Computed values

According to r2SCAN, tetragonal RhZn2In (I-4m2) has a cell volume per atom of 15.3 Å³/atom.
At the r²SCAN+rVV10 level, orthorhombic Sr2Pd2Bi (Immm) shows a bulk modulus K of 60 GPa.
According to r²SCAN+U, orthorhombic Na2MnF4 (Pbam) has a m_e* along c of 0.56 m0, an effective electron mass in the a direction of 0.59 m0 and an electron effective mass along [010] of 0.61 m0.
According to r²SCAN+rVV10, orthorhombic Ba7TeSe5 (Cmcm) has an average Bader volume of Ba of 31.3 Å3, an average Bader volume of Te of 59.6 Å3 and an average Bader volume of Se of 43.1 Å3.
According to r2SCAN, orthorhombic TaMo7 (Cmmm) has an ω_p of 7.70 eV, an rms electron group velocity at E_F of 8.65 ×10⁵ m/s, a product of electrical resistivity ρ and carrier mean free path λ of 7.54 ×10⁻¹⁶ Ω m², a minimum plasma energy ħω_p of 7.60 eV, a maximum plasma energy ħω_p of 7.77 eV and a ρλ along the most favorable axis of 7.42 ×10⁻¹⁶ Ω m².
At the r²SCAN+rVV10 level, orthorhombic BaTiTe3 (C2221) shows an Im ε_inter at ħω = 0.5 eV of 4.6, an Im ε_inter at ħω = 0.75 eV of 4.7, an Im ε_inter at ħω = 1 eV of 8.1, an Im ε_inter at ħω = 1.25 eV of 12, an Im ε_inter at ħω = 1.5 eV of 13 and an Im ε_inter at ħω = 2 eV of 9.0.
According to r²SCAN+rVV10, monoclinic AcSCl (P21/c) has a formation enthalpy of -2.72 eV atom⁻¹.
According to r2SCAN, Sc6Ge2AsS3 (C2/m) has a cell volume per atom of 19.4 Å³/atom.